Computed values

Cu_i–Al_Si in quartz (silicon dioxide) (P3_221) (charge +1, spin 1/2, about C1 symmetry, nucleus: O with 2 Si at 1.63 to 1.66 Å, 2.4 Å from the atom with the most spin) was studied in HSE06, where its p contribution to the site's PAW-sphere spin magnetisation equals 0.014 electrons.
Within harmonic transition-state theory on rev-vdW-DF2, *MoO2(NH3)Br → *MoO2Br + *NH3 on β-Mo2N(001) (Mo/N-terminated) (remark: this method missed its lab check on barriers; the program warned about an electronic state) is found to have a base-10 logarithm of the per-site reverse rate constant in s⁻¹ at 300 °C and unit coverages of 5.6.
Within LDA, polar orthorhombic (Pca21) Hf0.5Zr0.5O2 with Lu on 6.25% of the cation sites and Ta on 6.25% of the cation sites (stress-free, one quasi-random Hf14Zr14Lu2Ta2O64 cell, uniform polarization reversal with the polar and spacer layers swapping roles) (remark: not checked against measurements) is found to have a relative energy of the reversed state (initial state = 0, dopants not redistributed) of -1.6 meV per formula unit and a ferroelectric polarization P_s along c, half of the total reversal 2P_s of 56.6 μC/cm².
Within rev-vdW-DF2, the reaction C2H4* + O* → CH2CH* + OH* on the Ru(0001) surface (remark: not checked against measurements) is found to have a reaction energy with each species adsorbed separately of 0.42 eV.
Within optB88-vdW//rev-vdW-DF2, the reaction 5 Nb(CH3)3Cl2(g) + 3 SiCl4(g) + 37/2 H2(g) → Nb5Si3(s) + 15 CH4(g) + 22 HCl(g) (remark: this method missed its lab check, putting depositions too far uphill) is found to have a reaction energy (electronic) of -0.57 eV, a Gibbs free energy of reaction at 200 °C and 1 bar partial pressure of each gas of -5.38 eV, a Gibbs free energy of reaction at 300 °C and 1 bar partial pressure of each gas of -6.63 eV and a Gibbs free energy of reaction at 400 °C and 1 bar partial pressure of each gas of -7.82 eV.
A C atom (in C9H17HfN2; bonded to 3 H and N; one of 4 alike) of the adsorbed product of the step HfCp(NMe2)3 → Hf(C5H5)(NMe2)2* + NMe2* on clean (100) surface of silicon with p(2×2) ordering of buckled dimers (coverage 0.85 per nm²) was studied in PBEsol ΔSCF on r²SCAN+rVV10 geometries (remark: not checked against measurements; the product may have lower forms), where its carbon 1s binding energy relative to that of C bonded to 3 H and one N in cyclopentadienyl tris(dimethylamino)hafnium vapour equals -0.14 eV.
An unsupported 0.77-nm-thick nanosheet with (100) faces, made of cubic iridium (Fm-3m) (4 atomic layers, with 6.7 Cl atoms/nm² adsorbed in an ordered layer on the top face, 300 K, current along [001]) was studied in r2SCAN (remark: not checked against measurements), where its ballistic electrical conductance per unit transverse length equals 14.8 G₀/nm, its ballistic Landauer conductance per cross-sectional area G/A equals 1.48 ×10¹⁵ S/m², its Sharvin conductance per unit area relative to the bulk value equals 0.734, its conductivity normalised by its bulk value at the same constant τ equals 0.424 and its ballistic conductance normalized to the clean-film value in the same crystallographic direction equals 0.664.
A Zn atom (bonded to 4 O; 3.85 Å from the defect) at an O vacancy (charge +2; the missing O was bonded to 1 Ga and 2 Zn; nearest metals Zn at 1.9 Å, Ga at 2.4 Å, Zn at 2.5 Å, Ga at 2.8 Å and Zn at 3.6 Å) in amorphous 1:3:6 indium-gallium-zinc oxide was studied in LAK on r²SCAN geometries (remark: such values missed their lab check; a learned potential made the glass), where its electric quadrupole interaction constant C_Q(⁶⁷Zn) equals 19.7 MHz.
An In atom (bonded to 5 O at 2.06 to 2.43 Å) in amorphous In-Ga oxide (In:Ga = 1:1) (defect-free, quenched sample 4) was studied in LAK on r²SCAN geometries (remark: such values missed their lab check, which had only other elements; a learned potential made the glass), where its ¹¹⁵In NQCC (C_Q) equals -165 MHz.
aqueous-phase scission of the silicon–germanium bond in SiH2(OH)-GeH3 (a molecular model for SiGe) by the OH⁻ ion (3 further explicit waters, etchant at 1 mol/L, associative path) was studied in ωB97M-V/C-PCM//B3LYP-D4 (remark: this method missed its lab check), where its G_rel of the reactant complex (RC) at 25 °C, with the infinitely separated reactants set to zero equals -19.2 kJ/mol, its free energy of the Si–O bond-forming transition state TS1 relative to the isolated reactants at 25 °C equals 35.6 kJ/mol, its relative Gibbs energy of intermediate 1 (adduct, 25 °C, separated reactants = 0) equals -5.1 kJ/mol, its ΔG of the second intermediate vs. separated reactants (bond broken, new group bound to the center, 25 °C) equals -46.7 kJ/mol, its free energy of the H-transfer transition state TS3 relative to the isolated reactants at 25 °C equals -28.3 kJ/mol and its ΔG of the product complex vs. separated reactants (25 °C) equals -94.0 kJ/mol.
the rupture of the Si–N linkage upon HF2⁻ attack on Si(NH2)(OH)2–N(SiH3)2 (a molecular model of silicon nitride) in aqueous media (3 further explicit waters, etchant at 1 mol/L, associative path) was studied in ωB97M-V/SMD//B3LYP-D4 (remark: this method missed its lab check), where its G_rel of the reactant complex (RC) at 25 °C, with the infinitely separated reactants set to zero equals 9.1 kJ/mol, its free energy of the Si–F bond-forming transition state TS1 relative to the isolated reactants at 25 °C equals 37.9 kJ/mol, its relative Gibbs energy of intermediate 1 (adduct, 25 °C, separated reactants = 0) equals -11.1 kJ/mol, its Gibbs energy at 25 °C of the second transition state, where the silicon–fluorine bond forms, referenced to infinitely separated reactants equals 14.0 kJ/mol, its ΔG of the second intermediate vs. separated reactants (adduct, 25 °C) equals -25.8 kJ/mol and its Gibbs energy ΔG at 25 °C of the third intermediate (an adduct) referenced to infinitely separated reactants equals 33.4 kJ/mol.
Within B2GP-PLYP-D3(BJ)//ωB97X-D3(BJ), gaseous SnMe3I (name: iodotrimethyltin) (remark: not checked against measurements; probably a little low, as the bonds to iodine come out too short) is found to have a vertical detachment energy (VDE) of the anion of 1.83 eV.
Within RPBE//rev-vdW-DF2, the surface reaction Ti(NH3)F_ads → Ti(NH3)_ads + F_ads on TiN(100), N/Ti termination (remark: this method puts whole depositions too far uphill) is found to have a reaction energy with each species adsorbed separately of 1.02 eV.
Within r2SCAN, polar o-ZrO2 with 6.25% of the cations replaced by Ba and 3.12% of the O sites left vacant as compensation ((111) film at +2% biaxial strain, one quasi-random Zr30Ba2O62 cell, single domain, axis 1 the long one and 3 along the polarization as counted from fluorite) (remark: not checked against measurements; the polar phase is strongly distorted) is found to have a 33 component of the piezoelectric stress tensor e of -2.08 C/m2, a 31 component of the piezoelectric stress tensor e of -1.95 C/m2, a 32 component of the piezoelectric stress tensor e of -2.52 C/m2, a 15 component of the piezoelectric stress tensor e of -0.31 C/m2 and a 24 component of the piezoelectric stress tensor e of 0.38 C/m2.
Within r2SCAN, an In atom (bonded to 5 O at 2.04 to 2.23 Å) in amorphous In-Zn-O with In:Zn = 1:1 (defect-free, quenched sample 1) (remark: such values missed their lab check, which had only other elements; a learned potential made the glass) is found to have a ¹¹⁵In NQCC (C_Q) of -216 MHz and an EFG tensor asymmetry of 0.70.
Within r2SCAN, chlorine on Si sites in the tetragonal WSi2(110) / N-terminated TiN(111) coincidence interface (substituting for Si 1.1 Å from the interface plane, one solute atom per 0.71 nm², matched at 4:9 surface cells, rotated by 0.2°, TiN strained by 1.2% and 0.4%) (remark: not checked against measurements; an idealized interface, with no sites tried inside the TiN; the solute relaxes over 1 Å off that site) is found to have an energy of the segregated solute minus that of the solute on a substitutional site in bulk WSi2 of -2.86 eV.
the isolated neutral Ne–Pb diatomic system (lowest electronic state found, relative to the separate atoms) was studied in scalar-relativistic r²SCAN (remark: not checked against measurements; lacks spin-orbit coupling, which matters here), where its pair potential V(r) at r = 2.6 Å equals 0.050 eV and its pair potential V(r) at r = 2.8 Å equals -0.010 eV.
gaseous TeI3 (name: tellurium triiodide) was studied in r²SCAN-D4//ωB97X-D3(BJ) (remark: not checked against measurements; probably a little low, as the bonds to iodine come out too short), where its EA_vert equals 2.74 eV and its vertical detachment energy (VDE) of the anion equals 3.53 eV.
Within LC-ωPBE-D3(BJ)/SMD//B3LYP-D4, hydrolytic cleavage of the silicon–nitrogen bond of the SiCN model compound Si(NH2)3-N(CH3)2 facilitated by aqueous H3PO4 (3 further explicit waters, etchant at 1 mol/L, associative path) (remark: this method missed its lab check) is found to have a ΔG of the product complex vs. separated reactants (25 °C) of -162.4 kJ/mol.
Within ωB97X-D3(BJ), gaseous GaBr2I⁺ (doublet, cation of: dibromoiodogallium) is found to have a highest Br Hirshfeld spin population of 0.30 and a Hirshfeld spin on I of 0.70.
Within HSE06-D3(BJ)//r²SCAN+rVV10, the reaction Ru(EtCp)* + H2 → RuH* + EtCpH on a-TiO2 (4.1 OH/nm²) after the reaction O-H* + Ru(EtCp)2 → O-Ru(EtCp)* + EtCpH (1.46 nm² cell) (remark: not checked against measurements; one patch of a glass that a learned potential made; other bonds change too) is found to have an adsorbed-product state energy with respect to the isolated reactants of -0.35 eV, a reaction energy including product desorption, relative to the separated reactants of 2.46 eV and a product desorption energy of 2.81 eV.
Within r2SCAN, an O atom (bonded to 1 In and 2 Ga at 1.84 to 2.25 Å) in amorphous InGaZnO4 of low density (4.75 g/cm³) (defect-free, quenched sample 3) (remark: such values missed their lab check; a learned potential made the glass) is found to have a ¹⁷O NMR quadrupolar coupling parameter C_Q of 5.24 MHz and an EFG tensor asymmetry of 0.37.
Within HSE06 on r²SCAN geometries, a Zn atom (bonded to 5 O at 1.94 to 2.17 Å) in amorphous 1:1:2 indium-gallium-zinc oxide (defect-free, quenched sample 1) (remark: such values missed their lab check; a learned potential made the glass; the sign means little, as η is near 1) is found to have an electric quadrupole interaction constant C_Q(⁶⁷Zn) of -24.3 MHz.
gaseous AlCl2(OCH2CF3) (name: dichloro(2,2,2-trifluoroethoxo)aluminium) was studied in ωB97X-D3(BJ), where its Hirshfeld partial charge on aluminum equals 0.51 e, its Hirshfeld partial charge on each chlorine atom equals -0.22 e and its Hirshfeld charge on the 2,2,2-trifluoroethoxo ligand equals -0.09 e.
Within PBEsol + Boltzmann transport with a constant relaxation time, Hf2Pd (I4/mmm) (r2SCAN structure) (remark: the same calculation in r2SCAN missed its lab check on Hall coefficients for a constant mean free path) is found to have a low-field Hall coefficient R_0 for H ∥ a at T = 295 K of 2.11 ×10⁻¹⁰ m³/C, a R_H (ordinary, B → 0, B ∥ c, T = 295 K, negative if electron-like) of -2.02 ×10⁻¹⁰ m³/C and an orientationally averaged weak-field ordinary Hall coefficient at 295 K of 0.732 ×10⁻¹⁰ m³/C.
Within PBEsol, a random distribution of interstitial nitrogen in cubic tungsten (Im-3m) (12.0 per 100 lattice sites) is found to have a typical spacing from one nitrogen atom to the closest other nitrogen atom of 3.50 Å, a typical distance d(N–W) to the closest W atom of 1.96 Å and a typical spacing from one tungsten atom to the closest other tungsten atom of 2.63 Å.
the isolated neutral B–Hg diatomic system (lowest electronic state found, relative to the separate atoms) was studied in scalar-relativistic Hartree-Fock (remark: not checked against measurements), where its pair potential V(r) at r = 1.1 Å equals 33.70 eV, its pair potential V(r) at r = 1.2 Å equals 22.28 eV, its pair potential V(r) at r = 1.3 Å equals 14.82 eV, its pair potential V(r) at r = 1.4 Å equals 9.905 eV, its pair potential V(r) at r = 1.5 Å equals 6.653 eV and its pair potential V(r) at r = 1.6 Å equals 4.523 eV.
polar o-HfO2 with 6.25% of the cations replaced by Al and 1.56% of the O sites left vacant as compensation (clamped to the polar phase's (111) plane at -1% biaxial strain, in its own lowest orientation, one quasi-random Hf30Al2O63 cell) was studied in r²SCAN+rVV10, where its mean Bader net atomic charge on aluminum equals 2.60 e, its mean Bader net atomic charge on hafnium equals 2.73 e and its mean Bader net atomic charge on oxygen equals -1.38 e.
Within RPBE//rev-vdW-DF2, the CHCHC* → CHC* + CH* reaction on aluminum-terminated γ-TiAl(110) is found to have a reaction barrier measured from the adsorbed reactant of 0.53 eV.
initially bare MgO(100) after substitution of 0.7 O per nm², each by 2 Br (1.41 nm² cell) was studied in rev-vdW-DF2//r²SCAN+rVV10, where its vacuum-level shift ΔE_vac from the unmodified surface, with the slab-interior potential as reference equals 1.21 eV.
Within HSE06-D3//r²SCAN+rVV10, trifluoroacetylacetone (enol) adsorbed on hydroxylated monoclinic ZrO2(-111), with 4.5 bridging OH per nm² (coverage 0.75 per nm², reacted: split into C5H4O2F3 (on Zr) and H (on O), 1 O-H bond opened) (remark: not checked against measurements; other products may be lower) is found to have a reactive adsorption energy E_ads vs. gas-phase adsorbate (more negative = stronger binding) of -1.89 eV.
Within PBE0-D3(BJ) on r²SCAN+rVV10 geometries, the reaction Si-O + HCl → Si-Cl + H-O of one molecule with one Si-O bond in porous low-k organosilicate glass (SiCOH) with two methyl groups per three Si atoms (simulated as Si27C18O45H54) (at one 1.62 Å bond picked as typical, with the attacked Si bonded to 3 O and 1 C, and the leaving O to 2 Si at an angle of 141° to the bond) (remark: not checked against measurements; the glass is a bond-switching model) is found to have a reactant complex energy with respect to the isolated molecule and the empty glass of -0.35 eV.